DFT results

We ran PET-OMat-S (machine-learned potential) on Ta₂O₅ (space group No. 12) (+3% shear strain between [001] and [010]) and found that its strain energy per atom is 1.180 meV per atom and its shear stress is 0.711 GPa.
We ran PET-MAD-S 1.6 (machine-learned potential) on ordered Hf₀.₇₅Zr₀.₂₅O₂ (space group No. 38) (+3% biaxial strain in the (001) plane) and found that its strain energy per atom is 35.74 meV per atom and its mean in-plane stress σ∥ (positive = tensile) is 16.35 GPa.
When Ga2B3N5 (space group Cm) (+1.5% biaxial strain in the (010) plane) is calculated with PET-MAD-S 1.6 (machine-learned potential), the strain energy per atom is 7.552 meV per atom and the mean in-plane stress σ∥ (positive = tensile) is 10.19 GPa.
When TiPt₂S₅Se (space group No. 8) (+0.75% uniaxial strain along [100]) is calculated with r2SCAN+D3(BJ), the strain energy per atom is 0.035 meV per atom and the uniaxial normal stress (compression negative) is 0.191 GPa.
When Ni₂Ag₂In₅Bi (space group No. 156) (+3% biaxial strain in the (0001) plane) is calculated with SevenNet-0 (machine-learned potential), the strain energy per atom is 8.732 meV per atom and the mean in-plane stress σ∥ (positive = tensile) is 2.095 GPa.
When Tl₃SeO₄F (space group No. 140) (+1.2% uniaxial strain along [001]) is calculated with CHGNet 0.3.0 (machine-learned potential), the strain energy per atom is 0.139 meV per atom and the uniaxial normal stress (compression negative) is 0.189 GPa.
We ran GGA-PBEsol on hexagonal Na₂CO₃ (-0.5% biaxial strain in the (0001) plane) and found that its strain energy per atom is 0.270 meV per atom and its mean in-plane stress σ∥ (positive = tensile) is -0.647 GPa.
We ran SevenNet-0 (machine-learned potential) on CdMg₇S₆Se₂ (space group No. 156) (+3% biaxial strain in the (0001) plane) and found that its strain energy per atom is 12.38 meV per atom and its mean in-plane stress σ∥ (positive = tensile) is 2.614 GPa.
We ran r2SCAN+D3(BJ) on ordered GaSe₀.₅S₀.₅ (space group No. 8) (-1% uniaxial strain along [100]) and found that its strain energy per atom is 0.375 meV per atom and its uniaxial normal stress (compression negative) is -0.687 GPa.
When Cd₆S₂Se₃Te (space group No. 8) (+0.8% biaxial strain in the (001) plane) is calculated with MACE-MPA-0 (machine-learned potential), the strain energy per atom is 0.615 meV per atom and the mean in-plane stress σ∥ (positive = tensile) is 0.409 GPa.
We ran GGA-PBEsol on V2WSi6 (space group C222) (-2% uniaxial strain along [001]) (remark: doubtful) and found that its strain energy per atom is 6.722 meV per atom.
When ordered Cd₀.₇₅Hg₀.₂₅S (space group No. 38) (+1.5% biaxial strain in the (010) plane) is calculated with PET-OMAD-S (machine-learned potential), the strain energy per atom is 2.825 meV per atom and the mean in-plane stress σ∥ (positive = tensile) is 1.159 GPa.
When CdSn₄Se₅ (space group No. 87) (+1.5% biaxial strain in the (001) plane, other dimensions held) is calculated with GGA-PBEsol, the strain energy per atom is 4.759 meV per atom and the mean in-plane stress σ∥ (positive = tensile) is 2.082 GPa.
We ran GGA-PBEsol on RaCrS2 (space group P4/nmm) (+1.5% biaxial strain in the (001) plane) and found that its strain energy per atom is 4.960 meV per atom and its mean in-plane stress σ∥ (positive = tensile) is 2.227 GPa.
We ran CHGNet 0.3.0 (machine-learned potential) on hexagonal Gd₂O₂S (space group No. 164) (+2.25% biaxial strain in the (11-20) plane, other dimensions held) and found that its strain energy per atom is 12.01 meV per atom and its mean in-plane stress σ∥ (positive = tensile) is 4.310 GPa.
We ran MACE-MPA-0 (machine-learned potential) on A15 Mo₃Al (space group No. 223) (-1% uniaxial strain along [111]) and found that its strain energy per atom is 1.108 meV per atom and its uniaxial normal stress (compression negative) is -2.325 GPa.